At the PBEsol + non-self-consistent spin-orbit coupling on rescaled r2SCAN geometries level, a freestanding 1.17 nm thick membrane with (001) surface orientation, made of tantalum monoarsenide (No. 109) (8 atomic layers, unlike faces with the top one Ta-terminated, with 8.4 O atoms/nm² adsorbed in an ordered layer on the top face, 300 K, current along the less conductive in-plane <100> axis) (remark: not checked against measurements) shows a ballistic conductance per width of 4.57 G₀/nm, a ballistic conductance per cross-sectional area of 0.304 ×10¹⁵ S/m², a ratio to the bulk's ballistic conductance per area of 9.21 and a ratio to the bulk's conductivity (at the same constant relaxation time) of 10.7.

According to r2SCAN molecular dynamics, one impact of a neutral 25 eV Xe atom on Si(100)-(2×1) surface with all dimers doubly occupied by F (one per dimer atom) (incident along the normal, on a line that passes 1.31 Å from Si 2.5 Å below the top and 0.63 Å from Si 3.9 Å below the top, slab at 0 K, depths below the host's highest atom, negative above it) (remark: one trajectory, not a mean) has a depth of the projectile (at 1.3 fs) of -4.49 Å, a depth of the projectile (at 11.6 fs) of -3.87 Å, a depth of the projectile (at 22.3 fs) of -3.22 Å, a depth of the projectile (at 33.2 fs) of -2.57 Å, a depth of the projectile (at 44.5 fs) of -1.92 Å and a depth of the projectile (at 55.9 fs) of -1.27 Å.

According to ωB97X-D3(BJ), the initial complex of Sn(CH3)3Cl with Al(CH3)3 on the gas-phase ligand-exchange pathway to Sn(CH3)4 + Al(CH3)2Cl (singlet) has a Sn-Cl distance (bond that the reaction breaks) of 2.40 Å, a Sn-Cl Mayer bond order (bond that the reaction breaks) of 0.72, a Al-C distance (bond that the reaction breaks) of 1.98 Å, a Al-C Mayer bond order (bond that the reaction breaks) of 1.00, a Sn-C distance (bond that the reaction forms) of 3.78 Å and a Sn-C Mayer bond order (bond that the reaction forms) of 0.00.

According to HSE06 + a hydrogenic model with r2SCAN's band mass, interstitial Cu in rutile GeO2 (P42/mnm) (remark: a lower state may be missing; less sure for a partly filled d or f shell; the host's gap may be too narrow; this method missed its lab check) has a transition level above valence band (+1/0) of 3.75 eV and a transition level below conduction band (+1/0) of 0.02 eV.

At the RPBE//rev-vdW-DF2 level, the reaction Mo(PhMe)2* → Mo(PhMe)* + PhMe* on Mo(110) precovered with 1.1 PhMe per nm² (1.75 nm² cell) (remark: the barrier may be far too high, as the path may not begin at the reactant's lowest pose; the path may rise further; only an estimate, as no saddle converged; the reactant is unbound in this method, so this means little) shows an activation barrier from the adsorbed reactant of 0.95 eV.

At the DFT (LDA) level, a parallel MgCl2 on PtSe2 bilayer at the 50% point between AbC AbC and AbC BcA stacking (sites lettered from the bottom, anions in capitals, strained to a common lattice) (remark: not checked against measurements) shows an energy relative to AbC AbC stacking of 9.61 meV per unit cell, an interlayer spacing between the facing atomic planes of 3.163 Å and an electrostatic potential step (vacuum above minus below) of 185.5 mV.

According to rev-vdW-DF2, the band of the rock of CH3 bonded to C (mixed with the twist of CH2 bonded to C and Ir; the lower in wavenumber of 2 such; 2 modes per cell) at the reacting site before the step Et* + H* → C2H6 (earlier: C2H6 dissociates at a bond to H) on adsorbate-free Ir(111) (1.0 nm² cell) (remark: such values missed their lab check in r2SCAN+rVV10) has a harmonic wavenumber (intensity-weighted mean) of 917 cm-1.

According to r2SCAN-D4/SMD//B3LYP-D4, Si(OH)F2–OSiH3 + H3O⁺(aq) (Si–O acid hydrolysis, SiO2 cluster model) (2 further explicit waters, etchant at 1 mol/L, associative path) (remark: this method missed its lab check; probably too high, as the hydronium must stay beside the bond) has a Gibbs energy barrier at 25 °C (largest rise from the reactants or any minimum reached first) of 70.1 kJ/mol and a log10 of the Eyring rate per bond in s⁻¹ (25 °C, 1 mol/L of etchant) of 0.5.

At the DD-PBE0 on HSE06 geometries level, a complex of Ge replacing Si and Sn replacing Si in α-quartz silicon(IV) oxide (No. 154) (charge -1, spin 1/2, about C1 symmetry, nucleus: Sn with 4 O at 1.97 to 2.08 Å, part of the defect and with the most spin) (remark: a lower, rearranged state exists; the isotropic part lacks core polarization) shows an isotropic ¹¹⁹Sn hyperfine coupling a of -13269 MHz and an axial ¹¹⁹Sn hyperfine coupling b (A∥ = a + 2b) of -195 MHz.

According to hybrid DFT (HSE06), a Si vacancy with added 4 H near the interface of amorphous SiO2 on amorphous InGaZnO4 (1.8 Å into the amorphous SiO2 from interface 1) (remark: one site in one model; includes a wider rearrangement of the stack; an unsure charge correction; not checked against measurements) has a binding energy (positive if bound) relative to 4 free H atoms (Fermi level at the CBM of amorphous InGaZnO4) of 15.66 eV.

At the PBEsol ΔSCF on r2SCAN+rVV10 geometries level, a surface O atom (bonded to Ge, and to Al of the adsorbate; level with the adsorbate-free surface's top heavy atom) beside the adsorbed product of the step O-H* + AlMe3 → O-AlMe2* + CH4 on Ge(100)-(2×1), with one OH and one H on each dimer, and every OH on the same side of the row (coverage 0.78 per nm²) (remark: its lab check passed, but had no case like this; the product may have lower forms) shows a core-level O 1s binding energy (from the vacuum level of the adsorbate-free surface, calibrated to one measured line) of 534.40 eV.

At the r2SCAN+rVV10 level, a Hf atom (in C8H26HfN4; bonded to 4 N, and to 2 O of the surface) of reacted Hf(NMe2)4 (turned into C8H26HfN4 (with H2 from the slab, on O)) on amorphous Ta2O5 with 4.7 OH per nm² (coverage 0.79 per nm²) (remark: one small patch, and a learned potential made the glass; the surface is metastable, as it has a lower form; other products may be lower) shows a shortest bond length Hf-N of 2.03 Å, a longest bond length Hf-N of 2.36 Å, a shortest bond length Hf-O (to the surface) of 2.08 Å, a longest bond length Hf-O (to the surface) of 2.30 Å and a height above the adsorbate-free surface's top heavy atom of 0.1 Å.

According to DD-PBE0 on HSE06 geometries, La replacing Zr in zircon-type ZrSiO4 (charge 0, spin 1/2, about C1 symmetry, nucleus: O with 1 Si at 1.66 Å and 2 Zr at 2.21 to 2.30 Å, 2.27 Å from the atom with the most spin) (remark: the defect's images may have set the spin's place; the sign means little, as η is near 1) has a quadrupole coupling eQVzz/h of ¹⁷O of 4.12 MHz.

At the HSE06-D3(BJ) level, the band of the bend of NH bonded to three Al (the 3rd highest in wavenumber of 4 such; one mode per cell) at the reacting site after the step N-H* + HfCl4 → N-HfCl3* + HCl on (NH2 + H)/AlN(10-10) at full coverage (one NH2 atop each surface Al, one H atop each surface N) (0.9 nm² cell) (remark: not checked against measurements; this method's intensities are noisy here, and weak ones by twofold or more; the product may have lower forms) shows an infrared intensity (per cell, field normal to the surface) of 7.0 km/mol.

According to PBEsol + Landauer transport, the fcc Rh(111) / about 10 Å of melt-quenched W2N / fcc Rh(111) junction (the lowest in energy of 3 small samples, listed from the bottom up, close-packed rows parallel, the two leads aligned) (remark: the same calculation in r2SCAN missed its lab check on sharp joins of pure metals; a learned potential made the glass) has a specific resistance of 2.63 fΩ m², a mean electron reflection probability of 85.2 % and a Landauer conductance per area of 0.3246 ×10¹⁵ S/m².

At the RPBE level, diffusion of the Si vacancy along the coincidence interface of tetragonal MoSi2(110) with Ti(0001) (matched at 4:9 surface cells, rotated by 0.1°, Ti strained by 2.8% and 2.5%) (remark: the same calculation in r2SCAN missed its lab check; an idealized interface) shows a segregation energy from the same defect in bulk MoSi2 (negative if bound) of -1.20 eV.

According to r2SCAN+rVV10//rev-vdW-DF2, AlH(CH3) adsorbed on Al/Sc-terminated Al3Sc(111) precovered with 2.5 (MeCp) per nm² (2.03 nm² cell) (remark: the same calculation in rev-vdW-DF2 missed its lab check on clean surfaces; the surface itself rearranges; may include a further rebuilding of the surface) has a formation energy (against Al(s) and CH4(g)) of -0.09 eV.

At the ωB97X-D3(BJ) level, gaseous NbCl3F2 shows a dipole moment of 0.01 D.

According to G0W0 from r2SCAN + r2SCAN relaxation energies, a W interstitial in rhombohedral perovskite lanthanum aluminium oxide (remark: a lower state may be missing; spin-orbit coupling matters here, and is left out; less sure for a partly filled d or f shell; r2SCAN misplaces the host's 4f levels; an unsure finite-size correction; the host's gap may be too narrow; the guest may have taken a host atom's site; not converged with the cell's size; not checked against measurements) has a transition level above valence band (+6/+5) of 2.25 eV.

At the optB86b-vdW on r2SCAN geometries level, Ru replacing Ta in tantalum(III) nitride (No. 189) (the lowest of the inequivalent sites, rich limits set by the pure elements or spontaneous vacancies, ignoring other compounds) (remark: not checked against measurements; may not be converged with the cell's size) shows a solution energy (Ta-rich, Ru from bulk Ru) of 3.22 eV and a solution energy (N-rich, Ru from bulk Ru) of 0.54 eV.

At the optB88-vdW//rev-vdW-DF2 level, Si2Cl6 adsorbed on I-precovered (5.2 nm⁻²) Si-terminated Mo3Si(110) (1.35 nm² cell) (remark: the same calculation in rev-vdW-DF2 missed its lab check on clean surfaces) shows an adsorption energy (negative if bound) of -0.82 eV.

According to DFT (r2SCAN), As on Si's site next to Ge on Si's site in 4H-SiC (P63mc) (4H polytype, charge +1, on the Si site with 4 C at 1.88 to 1.89 Å and the Si site with 4 C at 1.89 to 1.90 Å) has a Bader charge of Si (one atom 3.9 Å from the defect's centre) of 2.78 e, a Bader charge of Si (mean over 2 atoms 4.1 Å from the defect's centre) of 2.77 e and a Bader charge of Si (mean over 2 atoms 4.5 Å from the defect's centre) of 2.79 e.

At the r2SCAN ΔSCF on HSE06 geometries level, a Si atom (bonded to 1 O at 1.62 Å and 3 N at 1.75 to 1.77 Å; 3.6 Å from the defect's centre; 1.6 Å into the amorphous Si3N4 from the interface) at an N vacancy with added Cl (charge 0; 1.9 Å into the amorphous SiO2 from the interface) in a stack of SiO2 on the Si3N4 substrate (remark: atoms' shifts narrowly missed their lab check; one small model of the interface; atoms move off their sites; the frozen core made Si's shifts 12% too large in test molecules) shows a core-level Si 2p binding-energy shift (relative to the same atom without the defect) of 0.25 eV.

At the DFT (r2SCAN) level, Mo substituting for Ni at the coincidence interface of NiAl(110) with bcc Ta(110) (substituting on the most open Ni site, one solute atom per 0.70 nm², matched at 2:3 surface cells, rotated by 0°, Ta strained by 0.1% and 0.1%) (remark: not checked against measurements; an idealized interface, with no sites tried inside the Ta) shows a segregation energy from a substitutional site in bulk NiAl (negative if bound) of -0.67 eV.

According to HSE06-D3(BJ)//r2SCAN+rVV10, the reaction O-H* + SnMe(NMe2)3 → O-Sn(NMe2)3* + CH4 (first ligand exchange) on hydroxylated rutile SnO2(110) at terminal and bridging OH coverages of 4.7 and 4.7 per nm² (1.29 nm² cell) (remark: r2SCAN+rVV10 missed its lab check on barriers; a barrierless path may exist; a lower path may exist; charge probably enters the slab's conduction band, so it's sensitive to the k-mesh and method; sensitive to the slab's thickness) has an activation barrier (from the adsorbed state) of 1.43 eV and an overall barrier (largest rise from any state to a later one, desorption included) of 1.43 eV.

At the optB88-vdW//rev-vdW-DF2 level, CO2* → CO* + O* on Si-terminated tetragonal MoSi2(112) with 7.3 O/nm² preadsorbed (1.24 nm² cell) (remark: the same calculation in rev-vdW-DF2 missed its lab check on clean surfaces' barriers; the layer has a lower arrangement that the search missed; the surface itself rearranges; counts from the reactant's rearranged layer; the top may be too high, as its layer is in a higher form than the reactant's; may include a further rebuilding of the surface; only an estimate, as no saddle converged) shows an energy of the transition state less that on the clean surface, both relative to the gas of 0.23 eV.

According to HISS, a near-interface carbon interstitial in Al2O3/4H-SiC(0001) (0.7 Å into the amorphous Al2O3 from interface 1, the Si face, (0001), of 4H-SiC against Al2O3, bonded to 1 C + 3 Si at charge +2, bonded to 4 Si at charge -2, Fermi level at the VBM of 4H-SiC, against graphite) (remark: one site in one model; the defect moves or rebonds away from this site; not checked against measurements) has a formation energy (charge 0) of 4.88 eV.

According to ωB97M-V//ωB97X-D3(BJ), the gas-phase silylation InCl3 + Si2Cl6 → In(SiCl3)Cl2 + SiCl4 has a Eckart tunneling factor at the highest transition state (100 °C) of 1, a Eckart tunneling factor at the highest transition state (200 °C) of 1, a Eckart tunneling factor at the highest transition state (300 °C) of 1 and a Eckart tunneling factor at the highest transition state (400 °C) of 1.

At the B2GP-PLYP-D3(BJ)//ωB97X-D3(BJ) level, Cl atom elimination upon electron attachment to isolated HfCl3(NH3) yielding HfCl2(NH3)⁻ as fragments held weakly together (remark: not checked against measurements) shows a thermochemical threshold energy at 0 K of 4.70 eV.

According to DD-PBE0 on r2SCAN geometries, an Mo atom dissolved interstitially in amorphous ZrSiO4 (mean over cells' lowest sites) (remark: not checked against measurements; a learned potential made the glass) has a transition level above valence band (+5/+4) of 2.98 eV, a transition level above valence band (+4/+3) of 3.13 eV, a transition level above valence band (+3/+2) of 3.52 eV, a transition level above valence band (+2/+1) of 4.83 eV and a transition level above valence band (+1/0) of 5.00 eV.

At the r2SCAN+rVV10 level, Be/Hf co-substituted wurtzite GaN with cation-site fractions of 8.33% Be and 8.33% Hf (stress-free, one quasi-random Ga40Be4Hf4N48 cell, uniform polarization reversal through the layered hexagonal structure) shows a volume per cation site (at the transition state) of 22.33 Å³, a c/a ratio (at the transition state) of 1.440 and a computed band gap (at the transition state) of 1.87 eV.

At the DFT (r2SCAN) level, dissolved Pd in NbN (P-6m2) (rich limits set by the pure elements or spontaneous vacancies, ignoring other compounds) (remark: this method missed its lab check; this route is in doubt) shows an equilibrium activation energy of diffusion by N vacancies, from its most stable site (Nb-rich) of 7.28 eV and an equilibrium activation energy of diffusion by N vacancies, from its most stable site (N-rich) of 15.25 eV.